First-principles data

LDA on r²SCAN+rVV10 geometries gives an unsupported (-111) nanosheet comprising 6 cationic layers of m-ZrO2 (P21/c) (bare, Al_Zr (1) and F_O (1) per 44 Å² cell, both in the first subsurface cation layer) (remark: the same calculation in r2SCAN+rVV10 missed its lab check) a segregation energy E_seg relative to the slab centre (negative = favourable) of -0.190 eV per Al.